Computed values

crystal; theory; d(In–I) of the new bond in the first product [Å]; Mayer bond order between the newly bonded In and I atoms in the first product; Hirshfeld atomic charge of indium in product 1 [e]; H-C distance (new bond, second product) [Å]; Mayer bond order (MBO) of the newly formed H–C bond in the second product
gas-phase protolysis InCp + HI → InI + CpH; ωB97X-D3(BJ); 2.70; 1.00; 0.30; 1.11; 0.92